Simulation summary

## adsorbed oxygen atom on freestanding single-layer WSe2 (2H phase) under a biaxial tensile strain of 2%
dielectric-dependent range-separated hybrid r2SCAN results
most stable charge with Fermi level in mid gap: 0.00 e
only stable charge: 0.00 e

## Te adsorbed on free-standing single-layer 2H-MoTe2
r2SCAN+rVV10 results
most stable charge with Fermi level in mid gap: 0.00 e

## freestanding monolayer h-BN with Ga substituted at the B site
HSE06 results
most stable charge with Fermi level in mid gap: 0.00 e
highest stable charge: 0.00 e
lowest stable charge: -1 e

## Bi_ad on free-standing monolayer PdSe2 (pentagonal)
rev-vdW-DF2 results
most stable charge with Fermi level in mid gap: 0.00 e

## substitutional defect H_S in an unsupported GaS sheet one monolayer thick
r2SCAN+rVV10 results
most stable charge with Fermi level in mid gap: 0.00 e

## Zn on Sn's site in free-standing monolayer SnSe (puckered)
dielectric-dependent range-separated hybrid r2SCAN results
remark: a charge is only barely stable
most stable charge with Fermi level in mid gap: 0.00 e
highest stable charge: 2 e
lowest stable charge: -2 e

## potassium adatom on free-standing single-layer 1T-PtS2
dielectric-dependent range-separated hybrid r2SCAN results
most stable charge with Fermi level in mid gap: 1 e
highest stable charge: 1 e
lowest stable charge: -1 e

## adsorbed titanium atom on freestanding single-layer MoS2 (2H phase) under a biaxial tensile strain of 4%
dielectric-dependent range-separated hybrid r2SCAN results
most stable charge with Fermi level in mid gap: 0.00 e
highest stable charge: 2 e
lowest stable charge: 0.00 e